Calculated properties

Hf6RuBi2 [P-62m] / DFT-r2SCAN / electronic density of states at the Fermi level N(EF): 0.60 per eV per atom
CoEuGe3 [I4mm] / DFT-r2SCAN / electronic density of states at the Fermi level N(EF): 0.52 per eV per atom
InSc [Cmcm] / DFT-r2SCAN / electronic density of states at the Fermi level N(EF): 0.67 per eV per atom
GaInNi4La2 [P-3m1] / DFT-r2SCAN / electronic density of states at the Fermi level N(EF): 0.68 per eV per atom
HgGeS [Pmmn] / r2SCAN+rVV10 / electronic density of states at the Fermi level N(EF): 0.052 per eV per atom
ZnHf4PN2 [P-6m2] / DFT-r2SCAN / electronic density of states at the Fermi level N(EF): 0.22 per eV per atom
NbTa2Ti3C6 [C2/m] / DFT-r2SCAN / electronic density of states at the Fermi level N(EF): 0.29 per eV per atom
Zn3Pd8La3 [C2/m] / DFT-r2SCAN / electronic density of states at the Fermi level N(EF): 0.51 per eV per atom
Mg3Ta2Al18 [Fd-3m] / DFT-r2SCAN / electronic density of states at the Fermi level N(EF): 0.33 per eV per atom
Co6CaGe6 [Immm] / DFT-r2SCAN / electronic density of states at the Fermi level N(EF): 0.42 per eV per atom
Au5HfSc4 [P4/mmm] / DFT-r2SCAN / electronic density of states at the Fermi level N(EF): 0.64 per eV per atom
SnLi5As3 [C2/c] / DFT-r2SCAN / electronic density of states at the Fermi level N(EF): 0.10 per eV per atom
Zn3Pt4Ta [P4/mmm] / DFT-r2SCAN / electronic density of states at the Fermi level N(EF): 0.29 per eV per atom
Y8Ag2In [C2/m] / DFT-r2SCAN / electronic density of states at the Fermi level N(EF): 0.55 per eV per atom
Bi2AgBa3O9 [P-3m1] / DFT-r2SCAN / electronic density of states at the Fermi level N(EF): 0.26 per eV per atom
Al2PdNi [P4/mmm] / DFT-r2SCAN / electronic density of states at the Fermi level N(EF): 0.35 per eV per atom
CrBaS3 [Cm] / DFT-r2SCAN / electronic density of states at the Fermi level N(EF): 0.62 per eV per atom
Ca4In3Ga [P4/mmm] / DFT-r2SCAN / electronic density of states at the Fermi level N(EF): 0.41 per eV per atom
Fe12Sm2P7 [P-6] / DFT-r2SCAN / electronic density of states at the Fermi level N(EF): 0.52 per eV per atom
Cr2PSe6 [P-31m] / r2SCAN+rVV10 / electronic density of states at the Fermi level N(EF): 0.42 per eV per atom
RhZrHf [Cmcm] / DFT-r2SCAN / electronic density of states at the Fermi level N(EF): 0.69 per eV per atom
Ca2Mg4Zn3 [C2/m] / DFT-r2SCAN / electronic density of states at the Fermi level N(EF): 0.38 per eV per atom
Pt6MnTi [P63/mmc] / DFT-r2SCAN / electronic density of states at the Fermi level N(EF): 0.80 per eV per atom
Gd2CoGa8 [P4/mmm] / DFT-r2SCAN / electronic density of states at the Fermi level N(EF): 0.35 per eV per atom
Pd2TiTe3 [P21/m] / r2SCAN+rVV10 / electronic density of states at the Fermi level N(EF): 0.69 per eV per atom
PdLaSb [P63mc] / r2SCAN+rVV10 / electronic density of states at the Fermi level N(EF): 0.13 per eV per atom
AlPd8Ge2 [C2/m] / DFT-r2SCAN / electronic density of states at the Fermi level N(EF): 0.41 per eV per atom
Ni5FeV4 [P4/mmm] / DFT-r2SCAN / electronic density of states at the Fermi level N(EF): 0.74 per eV per atom
BiSnZnSb [R3m] / r2SCAN+rVV10 / electronic density of states at the Fermi level N(EF): 0.15 per eV per atom
Ti2Co3Zn2 [R-3m] / DFT-r2SCAN / electronic density of states at the Fermi level N(EF): 0.56 per eV per atom
Ba2Sr6IrPd [Fm-3m] / DFT-r2SCAN / electronic density of states at the Fermi level N(EF): 0.66 per eV per atom
CeCoGa5 [P4/mmm] / DFT-r2SCAN / electronic density of states at the Fermi level N(EF): 0.51 per eV per atom